Q: What does MACE-MPA-0 (machine-learned potential) give for monoclinic Pb6S5Te(110) (space group P2/m) (film 3.7 angstroms in thickness)?
A: The surface energy σ is 0.35 J m-2.

Task: estimate the MACE-MPA-0 (machine-learned potential) result for the (11-20) surface of BaGaSnH (space group P3m1) (4.5 Å film).
Answer: surface energy σ 0.61 J m-2

Q: What does PET-OMat-S (machine-learned potential) give for the (001) surface of Ru2Ni (space group Cmcm) (6.3 Å film)?
A: The surface energy σ is 2.37 J m-2.

Task: estimate the PBEsol result for the (010) surface of Cs2AgVS4 (space group Fddd) (10.5 Å film).
Answer: surface energy σ 0.24 J m-2

Q: What does r2SCAN give for tetragonal Ir3Si(101) (space group I4/mcm) (film 10.9 angstroms in thickness)?
A: The surface energy σ is 2.46 J m-2.

Q: What does PBEsol give for monoclinic VNiGe(001) (space group P21/m) (film 20.1 angstroms in thickness)?
A: The surface energy σ is 2.95 J m-2.

Q: What does PBEsol give for the (110) surface of MgZrPdZn (space group F-43m) (13.7 Å film)?
A: The surface energy σ is 1.58 J m-2.

Q: What does HISS give for the (110) surface of CaInClBr2 (space group Cmcm) (12.2 Å film) (remark: doubtful: it includes the strain energy of another functional's geometry)?
A: The surface energy σ is 0.24 J m-2.

Q: What does SevenNet-0 (machine-learned potential) give for tetragonal LaIrSbO(100) (space group P4/nmm) (film 8.4 angstroms in thickness)?
A: The surface energy σ is 0.95 J m-2.

Task: estimate the BEEF-vdW result for tetragonal Pt8Pd(110) (space group I4/mmm) (film 11.7 angstroms in thickness) (remark: doubtful: it includes the strain energy of another functional's geometry).
Answer: surface energy σ 1.81 J m-2

Task: estimate the r2SCAN+rVV10 result for orthorhombic Ru4Ni(110) (space group Immm) (film 8.6 angstroms in thickness).
Answer: surface energy σ 2.95 J m-2

Task: estimate the rMS-RPBEl result for the (100) surface of orthorhombic ScTaO4 (scandium tantalate) (space group Pmn21) (film 3.9 angstroms in thickness) (remark: doubtful: it includes the strain energy of another functional's geometry).
Answer: surface energy σ 0.36 J m-2